DFT results

When a (10$\bar{1}$0)-cut slab of TiCrSb$_2$ (about 14 Å thick, with As for the outermost Sb) is calculated with DFT-LDA, the work function is 4.84 eV.